Calculated properties

formula; system; functional; remark; result
Hf0.5Zr0.5O2 (polar orthorhombic Pca2₁) doped with Y on 6.25% of the cation sublattice and charge-balanced by vacancies on 1.56% of O sites; on a (001) polar-phase template at +3% epitaxial strain, in its own energetically favored orientation, one Hf15Zr15Y2O63 quasirandom configuration; LDA; not checked against measurements; calculated band-gap energy (counting any defect levels) 3.42 eV
O vacancy occupied by a single H atom in amorphous In-Ga-Zn-O (In:Ga:Zn = 1:3:2); averaged over sites, E_F = CBM, ½O2 and ½H2 references; HSE06; "a learned potential made the glass; not checked against measurements"; E_f (q = +1) 3.79 eV